Computed values

Task: estimate the DFT (r2SCAN) result for Ge4Li4Nd3(0 1 1) (space group Immm, orthorhombic) (top layer LiNd, then Ge).
Answer: surface energy per unit area 1.07 J m⁻²